1. Mo₄VSi₃(110) slab (No. 140): RPBE (remark: on (110), nearest to Mo and Si) final-state energy EFS for H₂ dissociation (adjacent fragments, RPBE) -0.65 eV
2. Cu₂Ge₃O₈(100) slab (No. 12): RPBE (remark: on (100), next to Cu and O) final-state energy EFS for H₂ dissociation (adjacent fragments, RPBE) 0.22 eV
3. Al₄Co₅Fe(110) slab (No. 123): RPBE (remark: on (110), next to Co) final-state energy EFS for H₂ dissociation (adjacent fragments, RPBE) -1.06 eV
4. Ca3Pd2AsP2 (Cmcm), (001) surface: RPBE (remark: on the CaPd side of (001), next to Ca and Pd) final-state energy EFS for H₂ dissociation (adjacent fragments, RPBE) -0.23 eV
5. InCu₄P₁₀(10-11) slab (No. 160): RPBE (remark: on the CuP3 side of (10−11), next to P) final-state energy EFS for H₂ dissociation (adjacent fragments, RPBE) -1.02 eV
6. AlPd₂Pr(001) slab (No. 62): RPBE (remark: on (001), next to Pd and Pr) final-state energy EFS for H₂ dissociation (adjacent fragments, RPBE) -0.41 eV
7. Cu3Au-type InPt₃(111) slab: RPBE (remark: on (111), next to Pt) final-state energy EFS for H₂ dissociation (adjacent fragments, RPBE) -0.57 eV